Simulation summary

compound  space group  case  functional  remark  result
alpha-Al2SrO4  -  -  an estimate of Ce³⁺'s light (r2SCAN+U ΔSCF and a learned potential's force constants, scaled to measurement)  -  estimated energy of Ce³⁺'s 5d-4f emission 3.34 eV
Mg2K3F7  I4/mmm  -  r2SCAN  -  elongation of the equilibrium shape 1; flatness of the equilibrium shape 2.27; share of the equilibrium shape on its main form of face 55 %; mean surface energy of the equilibrium shape 0.38 J/m²; formation energy of a 5 nm particle -3.421 eV per atom; sphericity of the equilibrium shape 0.76
ZnCo2Zr2  P4/mbm  -  r2SCAN  -  largest atomic moment 1.18 μB; magnetisation 0.00 T; size of the spin polarisation at Fermi level 0.00 %; lead of parallel spins over the best other order -11 meV per magnetic atom
Ho2O2Se  P-3m1  -  HSE06  4f levels left out  calculated band gap 3.15 eV
Al12MgSr7O24Se2  R3m  (21-31) surface  r2SCAN  perhaps lowered by a distortion  surface energy 1.39 J/m2
In5CuCa  P4/mmm  -  r2SCAN  -  mean energy of a set of vacancies 0.52 eV
Al8Mg  I4/mmm  -  r2SCAN+rVV10  -  shear modulus 44 GPa; Young's modulus 112 GPa
B2 MgSc  -  (210) surface  r2SCAN  -  surface energy 1.17 J/m2
HfMoSi  Pnma  -  r2SCAN+rVV10  -  energy of formation -0.75 eV/atom
Zn8Ge4Si4SbP15  P1  (1-11) surface  r2SCAN  -  surface energy 0.98 J/m2
Hf6PtAl2  P-62m  (11-21) surface  the study of adsorption in HSE06+D4 (starting from r2SCAN's structures)  -  adsorption energy of O by HSE06+D4 -3.68 eV
SbTeSe4  P-1  -  r2SCAN+rVV10  -  volume 27.5 Å³/atom